Computed values

intermetallic Al8Mo3 [#12], N(i)-V(Al) associate, Al vacancy at the 4i site, nearest neighbor Al at 2.68 Å, β = 101°
functional: GGA-PBEsol
remark: not checked against measurements
defect formation energy relative to the lowest-energy N site at the Al-rich limit where a native defect becomes spontaneous: 2.07 eV
defect formation energy relative to the lowest-energy N site at the Mo-rich limit where a native defect becomes spontaneous: 1.12 eV
defect formation energy relative to the lowest-energy N site, with chemical potentials halfway between their extremes: 1.57 eV

substitutional Se on the site of a threefold N with three Ga neighbours, near an interface of SiO2 on polar GaN, 1.0 Å deep in GaN, interface 2, N-face (000-1) GaN/SiO2
functional: r²SCAN
remark: one site in one model; shallow levels aren't counted
stable charge from the valence band maximum to the conduction band minimum of GaN: 0.00 e

O vacancy with added 2 H near the interface of SiO2 on relaxed Si0.25Ge0.75(001), 0.0 angstroms inside the SiO2 (amorphous) from interface 1
functional: HSE
remark: one site in one model; not checked against measurements
binding energy (positive if bound) relative to 2 separate atoms of interstitial H 8.6 Å into the Si0.25Ge0.75 (Fermi level at the VBM of Si0.25Ge0.75): 2.29 eV
binding energy (positive if bound) relative to 2 separate atoms of interstitial H 8.6 Å into the Si0.25Ge0.75 (Fermi level at mid-gap of Si0.25Ge0.75): 2.86 eV
binding energy (positive if bound) relative to 2 separate atoms of interstitial H 8.6 Å into the Si0.25Ge0.75 (Fermi level at the CBM of Si0.25Ge0.75): 2.02 eV

bare C54-phase TiSi2(001), surface Ti atom (bonded to 8 Si, and to Br and Ti of the adsorbate; level with the adsorbate-free surface's top heavy atom; one of 2 alike) beside intact adsorbed TiBr4, adsorption density 0.64 nm⁻²
functional: r²SCAN+rVV10
remark: the thin slab distorts; the surface is metastable, as it has a lower form; partly dissociated, with a bond stretched by over 18%
min. Ti-Si bond distance: 2.58 Å
largest bonded Ti–Si distance: 2.85 Å
Ti–Br bond length to the adsorbate: 2.58 Å
d(Ti–Ti) to the adsorbate: 3.10 Å

Sb-doped Σ9 (114)[1-10] symmetric tilt grain boundary in bcc Mo, area per solute atom of 0.84 nm²
functional: r²SCAN
remark: not checked against measurements
solute energy at the most stable free-surface site on either side of the fracture, relative to substitutional solution in bulk Mo (negative = segregates): -3.60 eV

barium fluoride BaF2 [#225], CaF2-type, under uniaxial tensile stress along [110]
functional: r²SCAN
strain perpendicular to both the pulling direction and [001] at 1% axial extension: -0.3 %
strain perpendicular to both the pulling direction and [001] at 2.5% axial extension: -0.7 %
strain perpendicular to both the pulling direction and [001] at 5% axial extension: -1.4 %
strain perpendicular to both the pulling direction and [001] at 7.5% axial extension: -2.1 %
strain perpendicular to both the pulling direction and [001] at 10% axial extension: -2.6 %
strain perpendicular to both the pulling direction and [001] at 12.5% axial extension: -3.2 %

Q³ α-cristobalite SiO2(101) surface (4.9 SiOH nm⁻²), band of the O-H stretch of weakly hydrogen-bonded OH bonded to Si (the lower in wavenumber of 2 such; one mode per cell) at the reacting site after the step O-Ru(C5H5)* + H2O + H2O → O-Ru(OH)* + CpH + H2O (earlier: RuCp2 binds at O-H and loses Cp as CpH), 1.6 nm² surface cell
functional: GGA-PBEsol
remark: such values missed their lab check in r2SCAN+rVV10; the product may have lower forms
harmonic vibrational wavenumber ν̃: 3520 cm-1

interstitial O near the interface of amorphous HfO2 on amorphous In2O3, 2.9 Å into the amorphous In2O3 from interface 2, bonded to 1 Hf + 2 In at charge +1, bonded to 4 In at charge -2
functional: r²SCAN
remark: one site in one model; shallow levels aren't counted; a stable charge may be missing; the defect moves or rebonds away from this site
stable defect charge at E_F − E_V = 0, with E_V that of a-In2O3: 2 e
stable defect charge for the Fermi level at the bottom of the conduction band of amorphous In2O3: 0.00 e

wurtzite AlN [P63mc], Sc on Al's site next to a vacancy of N, charge -2, spin 1/2, about C1 symmetry, nucleus: Al with 4 N at 1.86 to 1.90 Å, 5.27 Å from the atom with the most spin
functional: PBEsol on HSE06 geometries
²⁷Al quadrupolar coupling constant: -2.59 MHz
spin density integrated over the atom's Voronoi cell: 0.011 electrons

zinc-blende ZnS [F-43m], Pd on Zn's site
functional: r²SCAN with HSE06 band edges
ZPL energy for hole capture by the -1 charge state: 1.81 eV
reorganization energy for hole capture by the q = -1 defect: 0.28 eV
average phonon energy for hole capture in charge state -1: 28 meV
lower bound to the Huang-Rhys S factor for hole capture at a centre in charge state -1: 10.2
classical barrier for nonradiative hole capture in charge state -1: 2.06 eV
300 K emission peak width (FWHM) for capture of a VBM hole by the -1 charge state: 0.30 eV

amorphous Ga-Zn-O with Ga:Zn = 5:1, O atom (bonded to 3 Ga; 3.66 Å from the defect) at an O vacancy holding one H (charge +1; as H on metal; the missing O was bonded to 3 Ga; nearest metals Ga at 1.7 Å, Ga at 2.7 Å, Ga at 2.8 Å, Ga at 3.1 Å and Ga at 3.4 Å)
functional: LAK on r²SCAN geometries
remark: such values missed their lab check; a learned potential made the glass
C_Q (e²qQ/h) of ¹⁷O: 4.53 MHz

polar orthorhombic (Pca21) HfO2 with Ti on 12.5% of the cation sites, (111) film at 0% biaxial strain, one quasi-random Hf28Ti4O64 cell, uniform polarization reversal through the tetragonal structure
functional: DFT-LDA
remark: not checked against measurements; the tetragonal structure is distorted
switching barrier E_b: 72.2 meV per formula unit
ΔE between final and initial polarization states, E_final − E_initial, with dopants kept on their original sites: 1.9 meV per formula unit
spontaneous polarization P_s (half the switched charge along c): 58.6 μC/cm2

sapphire (Al2O3), Ni(i), charge -1, spin 1/2, about C1 symmetry, nucleus: O with 3 Al at 1.81 to 1.94 Å and 1 Ni at 1.98 Å, 1.98 Å from the atom with the most spin
functional: PBEsol on HSE06 geometries
remark: this charge is never the stable one
¹⁷O Fermi contact term: -105 MHz
axial component of the ¹⁷O hyperfine tensor, (A∥ − A_iso)/2: -9.20 MHz
nuclear quadrupole coupling constant of ¹⁷O: 2.12 MHz
spin density integrated over the atom's Voronoi cell: 0.063 electrons

hydroxylated β-Ga2O3(010) at a terminal OH coverage of 5.8 nm⁻² and a bridging OH coverage of 5.8 nm⁻², adsorbed product of the step O-GaMe2* + N2O → O-GaMe(OMe)* + N2 (earlier: GaMe3 binds at O-H and loses Me as CH4), adsorption density 0.73 nm⁻²
functional: r²SCAN on r²SCAN+rVV10 geometries
remark: the product may have lower forms
vacuum level with the adsorbate relative to that of the adsorbate-free surface: -0.37 eV

ordered Ga0.5Al0.5Sb [#115], Ca(Ga), alloy with an ordered atomic arrangement
functional: DD-RSH-CAM
nearest-neighbor Ca-Sb distance (charge state 0): 2.96 Å
Ca displacement from the ideal lattice site, charge state 0: 0.47 Å

baddeleyite (ZrO2), La(Zr)-H(i) associate, in the q = 0 charge state
functional: r²SCAN
remark: such values missed their lab check
initial-state ΔBE(O 1s) vs. defect-free crystal (single atom at r = 1.0 Å from defect center): 1.06 eV
initial-state ΔBE(O 1s) vs. defect-free crystal (single atom at r = 2.0 Å from defect center): -0.38 eV
initial-state ΔBE(O 1s) vs. defect-free crystal (single atom at r = 2.4 Å from defect center): -0.19 eV
initial-state ΔBE(O 1s) vs. defect-free crystal (single atom at r = 2.5 Å from defect center): -0.10 eV
initial-state ΔBE(O 1s) vs. defect-free crystal (single atom at r = 2.8 Å from defect center): 0.03 eV
initial-state ΔBE(O 1s) vs. defect-free crystal (single atom at r = 3.1 Å from defect center): 0.12 eV

cubic Y2O3, N(O)-Si(Y) associate, charge 0, C1 symmetry, local vibrational mode: the highest of 4, mainly a stretch of Si-N
functional: r²SCAN
fractional contribution of the defect's nitrogen atom to the kinetic energy of the mode: 0.63
fractional contribution of the defect's silicon atom to the kinetic energy of the mode: 0.31
angle of the mode eigenvector to a ⟨111⟩ axis at the defect's nitrogen atom: 5 degrees

single zinc adatom on the chlorine-terminated (111) surface of silicon (one chlorine atom per top-layer atom)
functional: GGA-PBEsol
remark: the same calculation in r2SCAN+rVV10 missed its lab check on barriers; a barrier under about 0.01 eV isn't resolved
adatom migration barrier for hopping in the most favourable direction: 0.007 eV

amorphous indium gallium zinc oxide with an atomic ratio of In:Ga:Zn = 2:3:1, O atom (bonded to 2 In and 1 Ga; 3.23 Å from the defect) at an O vacancy (charge 0; the missing O was bonded to 3 In; nearest metals In at 1.8 Å, In at 2.0 Å, In at 2.5 Å, Zn at 3.4 Å and Ga at 3.5 Å)
functional: r²SCAN
remark: such values missed their lab check; a learned potential made the glass
C_Q (e²qQ/h) of ¹⁷O: 5.23 MHz
asymmetry η_Q of the quadrupole coupling tensor: 0.38

Ge(110), with one F on each top Ge atom, etch step (*Ge)(*GeF)GeF2 + H2O(g) → (*Ge)GeF2(OH) + *GeHF (H2O breaking the Ge-Ge chain bond; once the site has reacted with 1 F2), 1.36 nm² cell
functional: HSE06-D3(BJ)//r²SCAN+rVV10 with a ωB97M-V cluster correction
remark: not checked against measurements
pre-reaction adsorption energy (negative = favorable): -0.67 eV
ΔE (separated reactants → product): -0.53 eV

clean m-HfO2(001), etch step SOCl2(g) → Cl (on 2 Hf) + SOCl (on 2 Hf and 1 O), with the surface's Hf-O parted (SOCl2 breaking its S-Cl bond), 1.06 nm² supercell
functional: r²SCAN+rVV10
remark: not checked against measurements; no saddle was found; the barrier from the intact adsorbed state is unknown; the surface is metastable, as it has a lower form
barrier height measured from the initial state of the reaction path: 0.00 eV

clean Ir(111) single-crystal surface, ordered monolayer of the thiol C12H10S (R-SH → RS* + ½ H2, R = biphenyl-4-yl), coverage 5.24 molecules nm⁻², 2 per surface cell
functional: BEEF-vdW on rev-vdW-DF2 geometries
remark: not checked against measurements; a thicker slab probably binds a little more strongly
reaction energy per molecule relative to the uncoated surface and gas-phase molecules (negative = favorable): -1.05 eV

amorphous In2O3 (a-In2O3), O atom (bonded to 4 In; to 3 In without the defect; 2.81 Å from the defect) at two interstitial H from a split H2 (charge 0; as one H on metal and a hydroxyl; the metals nearest to either H are In at 1.7 Å, In at 2.7 Å, In at 2.8 Å, In at 2.9 Å and In at 3.2 Å)
functional: r²SCAN
remark: such values missed their lab check; a learned potential made the glass; includes a lasting rearrangement of the glass; the sign means little, as η is near 1
C_Q (e²qQ/h) of ¹⁷O: 2.95 MHz
asymmetry η_Q of the quadrupole coupling tensor: 0.92

bilayer of GaSe-type Ga2SSe (Se-Ga-Ga-S from the bottom) on SnS2 in AbC AccA stacking, atomic planes listed from the bottom, A/B/C for anions, layers strained to share one in-plane unit cell
functional: r²SCAN+rVV10
remark: not checked against measurements
calculated band-gap energy: 0.98 eV

dangling-bond center P2O≡In• near the interface between Al2O3 and an In-terminated InP(001) substrate, 0.4 Å into the InP from interface 2, the lower cation-terminated (001) face of InP against Al2O3, total charge 0, reaction: In-H + H2O → In-OH + H2
functional: r²SCAN
remark: one path at one site in one model; an end point may not be fully relaxed; the path dips below its start; not checked against measurements
forward activation energy: 0.79 eV
energy of reaction (final minus initial state): -0.44 eV

non-crystalline As2Se3, reaction As-Se + NH3 → As-NH2 + H-Se of one molecule with one As-Se bond, single typical site: bond length 2.41 Å, As under attack with 3 Se neighbors, departing Se with 2 As neighbors and a bond angle of 94°
functional: transition-state theory on r²SCAN+rVV10
remark: not checked against measurements; a learned potential made the glass; other bonds change too; may be several orders of magnitude too high; a higher saddle may lie on the way; no tunnelling or back reaction
log10 of the number of reactions per bond per second at 25 °C when equilibrated with the gas at 1 bar: -17.8

BAs [#216], stretched equally in all directions within (100), thickness unconstrained
functional: RPBE
mean in-plane Cauchy stress at a biaxial strain of 0.8%: 2.26 GPa
mean in-plane Cauchy stress at a biaxial strain of 2%: 5.37 GPa
mean in-plane Cauchy stress at a biaxial strain of 4%: 9.95 GPa
mean in-plane Cauchy stress at a biaxial strain of 6%: 13.8 GPa
mean in-plane Cauchy stress at a biaxial strain of 8%: 17.0 GPa
mean in-plane Cauchy stress at a biaxial strain of 10%: 19.6 GPa

rhombohedral LaAlO3, W(La)
functional: DD-RSH-CAM
nearest-neighbor W-O distance (charge state +3): 1.71 Å
W displacement from the ideal lattice site, charge state +3: 0.65 Å
nearest-neighbor W-O distance (charge state +1): 1.98 Å
W displacement from the ideal lattice site, charge state +1: 0.89 Å
nearest-neighbor W-O distance (charge state 0): 2.01 Å
W displacement from the ideal lattice site, charge state 0: 0.84 Å

uncovered (111) face of copper, Ni atom (in C3NiO3; bonded to 3 C, and to 3 Cu of the surface) of the adsorbed product of the step Ni(CO)4 → Ni(CO)3* + CO*, adsorption density 1.14 nm⁻²
functional: r²SCAN ΔSCF on r²SCAN+rVV10 geometries
remark: its lab check passed, but had no case like this; its calibration, in a metal, may not carry over; the product may have lower forms; less sure for a transition metal in a compound
Ni 2p3/2 BE (vs. E_F, one-point calibration to experiment): 854.17 eV

electron-impact cracking of WFCl5 gas to WCl5⁺ + F + 2e⁻
functional: CCSD(T)//ωB97X-D3(BJ)
remark: not checked against measurements; some of this molecule's thresholds have a large triples correction
reaction threshold energy from thermochemistry at 0 K: 12.35 eV

ordered Mg0.25Zn0.75Se [#215], Pt(i), alloy with an ordered atomic arrangement
functional: r²SCAN
net atomic charge of Pt from Bader analysis, defect charge state +1: -0.36 e
net atomic charge of Pt from Bader analysis, defect charge state 0: -0.54 e

gas-phase ligand metathesis Zr(N(CH3)2)4 + SiH2Cl2 ⟶ Zr(N(CH3)2)3Cl + SiH2ClN(CH3)2
functional: transition-state theory with Eckart tunneling on PBE0-D3(BJ)//ωB97X-D3(BJ)
remark: not checked against measurements; overstated, as the saddle lies below the reactants
log10 of the bimolecular rate constant in cm³/(molecule·s) at 100 °C (high-pressure limit): -12.1
log10 of the bimolecular rate constant in cm³/(molecule·s) at 200 °C (high-pressure limit): -13.0
log10 of the bimolecular rate constant in cm³/(molecule·s) at 300 °C (high-pressure limit): -13.6
log10 of the bimolecular rate constant in cm³/(molecule·s) at 400 °C (high-pressure limit): -13.9